crystal  symmetry  case  functional  remark  result
(100)-oriented Ag2GeSTe2 surface  Cmc21  slab thickness = 19.5 Å  LDA  -  conduction band minimum below the vacuum level 4.82 eV
CdSr2O3  Immm  -  PBEsol  -  VRH shear modulus G 40.46 GPa; polycrystalline Young's modulus (Hill) 105.6 GPa; Poisson's ratio (Hill) 0.305; polycrystalline longitudinal sound velocity 4.992 km/s; speed of sound (shear waves, polycrystal) 2.643 km/s; elastic Debye temperature θD 348.8 K
(100)-oriented AlGaZn2Ca surface  Imm2  slab thickness = 10.2 Å  HSE06  doubtful: it includes the strain energy of another functional's geometry  surface energy γ 1.07 J m-2
GaRhV6  Pm-3  iron incorporated on the rhodium sublattice, substitution level 1/4  r2SCAN+rVV10  -  substitutional energy 1.13 eV
AlGaO3  R3c  -  HSE06  -  enthalpy of formation -2.57 eV atom⁻¹
Na3AsS4  Pmn21  -  r2SCAN  -  50th-percentile optical transition energy 6.952 eV
(010)-oriented CoFeLa2CGe2 surface  Cm  slab thickness = 6.0 Å  LDA  -  density of states N(E) averaged over approximately EF ± 0.2 eV 0.873 states/eV per atom
Pd2CoNiSb8  P-1  -  r2SCAN+rVV10  -  average volume per atom 21.4 Å3/atom
Bi3Hf2Sb3  Cm  -  HSE06  -  density of states N(E) averaged over approximately EF ± 0.4 eV 0.398 states/eV per atom; VRH shear modulus G 40.88 GPa; polycrystalline Young's modulus (Hill) 103.5 GPa; max. Γ phonon freq. (computed cell) 158.7 cm-1; Poisson's ratio (Hill) 0.266; polycrystalline longitudinal sound velocity 3.452 km/s
CdKRbO2  I4mm  -  PBEsol  -  average volume per atom 22.6 Å3/atom
AsNbO4  P-1  2D sheet, 1L  r2SCAN+D3(BJ)  -  electron band mass 1.93 m_0
V2Zn3MgO8  R-3m  -  BEEF-vdW  -  highest spin magnetic moment among all atomic sites 0.985 Bohr magnetons
GaAl5P6  R3  -  r2SCAN  -  length of lattice vector a 6.690 Å; unit-cell edge length c 19.06 Å
AlGa3N3As  Pm  mercury incorporated on the gallium sublattice (site 4 of 6), substitution level 1/12  r2SCAN+SOC  doubtful: it includes the strain energy of another functional's geometry  substitutional energy 1.37 eV
(110)-oriented Al9Nb2Ta surface  C2/m  slab thickness = 10.5 Å  PBEsol  -  density of states N(E) averaged over approximately EF ± 0.2 eV 0.406 states/eV per atom
(010)-oriented Cu2Mg2Ca surface  C2/m  slab thickness = 8.1 Å  rev-vdW-DF2  -  work function Φ 3.51 eV
PdNb8  I4/mmm  -  MACE-MPA-0 (machine-learned potential)  -  enthalpy of formation -0.08 eV atom⁻¹
VPd3  Pm-3m  (111) surface, 6.6 Å film  BEEF-vdW  -  density of states N(E) averaged over approximately EF ± 0.2 eV 1.193 states/eV per atom; DOS spin polarization near EF 57.56 %; highest spin magnetic moment among all atomic sites 2.046 Bohr magnetons
Ca6HfSe6S2  I4/mmm  -  PBEsol  -  bulk modulus B0 48 GPa
ZrMo2O8  Pmn21  -  DD-r2SCANH  -  theoretical band gap 5.80 eV
AlGa2CuSr  I-4m2  -  PBEsol  -  average volume per atom 19.2 Å3/atom
RuSnSe  P21/c  (010) surface, 9.4 Å film  HSE06  -  density of states N(E) averaged over approximately EF ± 0.2 eV 0.382 states/eV per atom
NbSiSb  P4/nmm  -  PBEsol  -  average volume per atom 17.9 Å3/atom
Sc3NO3  P21/m  chlorine incorporated on the oxygen sublattice (site 3 of 3), substitution level 1/12  optB86b-vdW  -  theoretical widest gap in the density of states around EF 1.197 eV; theoretical ε(lowest unoccupied) − ε(highest occupied) 0.000 eV